Calculations on rhombohedral RaCa₆O(PO₄)₄ in R3̄m, rhombohedral with DFT-r2SCAN yield an EFG V_zz (Ra) of 32.4 ×10²¹ V/m², a Ra quadrupolar asymmetry parameter η_Q of 0.00, an EFG V_zz (Ca) of 2.52 ×10²¹ V/m², a Ca quadrupolar asymmetry parameter η_Q of 0.80, a magnitude of e²qQ/h at the Ca site of 2.48 MHz and a frequency of the uppermost Ca NQR line of 0.495 MHz.